Computed values

PBEsol (partly with r2SCAN force constants) + T-matrix and Boltzmann transport predicts that As on Te's site in ZnTe [F-43m] (charge -1, no free-carrier scattering, 1e20 defects/cm³) (remark: the same calculation in r2SCAN missed its lab check on dopants that give free carriers; the defect's scattering is probably a little low) has a lattice thermal conductivity κ_L at 200 K of 30.4 W/m·K, a lattice thermal conductivity κ_L at 400 K of 13.6 W/m·K and a lattice thermal conductivity κ_L at 600 K of 8.08 W/m·K. r2SCAN+rVV10 on rev-vdW-DF2 geometries gives an ordered monolayer of the thiol C18H38S (R-SH → RS* + ½ H2, R = octadecyl) on bare (100) surface of ZrN (remark: not checked against measurements; a small difference, which magnifies errors) an energy change per molecule added on taking the packing density from 3.18 to 3.82 per nm² (negative if energy is released) of -4.1 eV and an energy change per molecule added on taking the packing density from 3.82 to 4.77 per nm² (negative if energy is released) of -2.6 eV. HSE06 predicts that F_O-Sc_Hf in monoclinic HfO2 [P21/c, no. 14] (charge +1, spin 1/2, on the O site with 3 Hf at a mean 2.08 Å, about C1 symmetry, nucleus: O with 1 Sc at 2.16 Å and 2 Hf at 2.17 to 2.23 Å, with the most spin) has an isotropic hyperfine interaction with the oxygen-17 nucleus of -43.7 MHz, a ¹⁷O dipolar hyperfine coupling T (A∥ = a_iso + 2T) of -121 MHz, a ¹⁷O quadrupolar coupling constant C_Q of -14.7 MHz, a nuclear quadrupole coupling asymmetry η of 0.12, a site spin magnetisation (Voronoi-cell integration) of 0.826 electrons and a s-orbital spin population in the atom's PAW sphere of 0.011 electrons. LAK on r2SCAN geometries predicts that an O atom (bonded to 1 In and 2 Ga; 3.60 Å from the defect) at interstitial H (charge -1; as H on metal; nearest metals Ga at 1.7 Å, In at 1.8 Å, Ga at 2.3 Å, In at 2.8 Å and Ga at 3.6 Å) in a-In-Ga-O (cation ratio In:Ga = 1:5) (remark: such values missed their lab check; a learned potential made the glass; usually not the lowest form at this charge) has a ¹⁷O C_Q of 4.40 MHz. PW6B95-D3(BJ)//ωB97X-D3(BJ) predicts that the product complex of the gas-phase protolysis Co(acac)2 + HI → Co(acac)I + Hacac (quartet; Hacac: acetylacetone (enol), acac: acetylacetonate) (remark: not checked against measurements) has an enthalpy change from the free reactants at 298 K of -68.0 kJ mol⁻¹. rev-vdW-DF2//r2SCAN+rVV10 predicts that the reaction SiH2* → SiH* + H* (further dissociation; following SiH4 → SiH3* + H* and then SiH3* → SiH2* + H*; the grafted Si is bonded to three Co of the surface) on clean Co(0001) (0.84 nm² slab cell) (remark: not checked against measurements) has a reaction energy (ΔE_rxn) of -0.20 eV. HSE06 ΔSCF on r2SCAN+rVV10 geometries gives a Cl atom (in Cl2Si; bonded to Si; one of 2 alike) of reacted SiCl2 (turned into Cl3Si (with Cl from the slab, on Si)) on (2×1)-reconstructed Si(100) surface with each dimer atom capped by one Cl (θ = 0.85 nm⁻²) (remark: its lab check passed, but had no case like this; other products may be lower) a BE(Cl 2p3/2) relative to E_vac of the surface prior to adsorption (single-line experimental calibration) of 205.07 eV. r2SCAN+rVV10 gives the band of the antisymmetric deformation of CH3 bonded to Si (mixed with the antisymmetric deformation of CH3 bonded to N; umbrella of CH3 bonded to N; 7 modes per cell) at the reacting site after the step SiMe3(NMe2) → SiMe3* + NMe2* on (2×1)-O on Mo(110), 0.5 ML, threefold hollow adsorption (lateral cell size 1.1 nm²) (remark: not checked against measurements; the product may have lower forms) an I_IR per cell (E ⊥ surface) of 6.0 km/mol. r2SCAN+rVV10 predicts that the band of the antisymmetric Ti-Cl stretch of Cl bonded to Ru and Ti (one mode per cell) at the reacting site after the step TiCl4 → TiCl3* + Cl* on clean Ru(0001) (lateral cell size 1.0 nm²) (remark: the product may have lower forms) has a mean length of the bonds involved in the stretch of 2.329 Å and an interatomic force constant along the bond axis, from the Cartesian Hessian of 7.2 eV/Å². PBEsol on r2SCAN geometries predicts that an added W atom in a-HfAl2O5 (charge state q = +2, electron chemical potential at midgap, average over the cells' most stable sites) (remark: not checked against measurements; a learned potential made the glass) has a dissolution energy relative to bulk W of 3.20 eV and an insertion energy relative to an isolated W atom of -5.95 eV. r2SCAN predicts that the substitutional-interstitial Cu-O pair (Cu on the Ru site) in cubic RuAl [Pm-3m, no. 221] (CsCl-type, 108 sites, 4.71 Å separation, no host atom shared as a neighbour, O surrounded by 2 Al and 3 Ru) has a V_rel(pair) − ΣV_rel(isolated defects) of 0.0 Å³, a maximum host-atom displacement of 0.32 Å, a net Bader charge of copper of -0.68 e, a d_min(Cu-Al) of 2.63 Å, an offset Δr(Cu) from the lattice site of 0.02 Å and a net Bader charge of oxygen of -1.42 e. PBEsol (partly with r2SCAN force constants) + T-matrix and Boltzmann transport predicts that a Si_N center in hexagonal GaN (1 × 10²⁰ cm⁻³ neutral defects, each with 1 unpaired spin) (remark: the same calculation in r2SCAN missed its lab check; leaves out scattering by the defect's spin or reorientation; the change in the bonds probably reaches beyond the atoms calculated; from a small supercell, whose images affect the defect strongly) has an avg. phonon-defect scattering rate (ΔM only, f = 1 THz) of 0.0019 ns⁻¹, an avg. phonon-defect scattering rate (ΔM only, f = 1.5 THz) of 0.0098 ns⁻¹, an avg. phonon-defect scattering rate (ΔM only, f = 2 THz) of 0.031 ns⁻¹, an avg. phonon-defect scattering rate (ΔM only, f = 3 THz) of 0.17 ns⁻¹, an avg. phonon-defect scattering rate (ΔM only, f = 4 THz) of 0.78 ns⁻¹ and an avg. phonon-defect scattering rate (ΔM only, f = 6 THz) of 0.77 ns⁻¹. r2SCAN with HSE06 band edges gives Ru on Al's site in InAlP2 [P-4m2] (with the pure elements as reservoirs) (remark: not checked against measurements) a midgap formation energy of 2.48 eV and a q minimizing the formation energy E_f(q) at E_F = E_g/2 above the VBM of 0.00 e. PBE0-D3(BJ) predicts that the gas-phase reaction Al(iPr-amd)I2 → Al(CH3)I2 + CH3CH(CH3)NCNCH(CH3)CH3 (iPr-amd: N,N'-diisopropylacetamidinate) (remark: the same calculation in ωB97M-V missed its lab check on main-group barriers; the saddle lies below the separated products; a bond opens before this saddle, over an unknown barrier) has an Eyring activation entropy at 298 K and 1 bar (single step) of 12 J/(mol K). r2SCAN-D4//ωB97X-D3(BJ) predicts that the product complex in the Rh(SiHCl2)Cl2 + HCl silylation channel of the gas-phase RhCl3 + SiH2Cl2 reaction (singlet state) (remark: not checked against measurements; a ground state's spin is unsure) has an enthalpy change from the free reactants at 298 K of -154.4 kJ mol⁻¹. rev-vdW-DF2 with spin-orbit coupling predicts that 4 layers of GaS stacked AbbA BccB CbbC BaaB (anion sites in capitals) (stacking sequence read from the bottom up, capital letters denote anions) (remark: not checked against measurements) has a highest valence-band energy minus the top-side vacuum energy, at 0.07 of the way from the Γ point to the K point of -5.929 eV, a VBM weight on layer 1 from the bottom of 13 %, a VBM weight on layer 2 from the bottom of 35 %, a VBM weight on layer 3 from the bottom of 37 %, a VBM weight on layer 4 from the bottom of 15 % and an E_CBM(Γ) − E_vac (top side) of -4.189 eV.